Simulation summary

| Crystal | Space group | Method | Surface energy [J/m²] |
|---|---|---|---|
| Ti4Ca3N7(311) slab | C2/m | DFT-r2SCAN | 1.01 |